DFT results

crystal, symmetry, theory, remark, energy of mixing from HfFe5 and HfNi5 in the F-43m structure [meV/atom]
rhombohedral HfFeNi4, No. 160, RPA@PBEsol, doubtful: it includes the strain energy of another functional's geometry, 7.834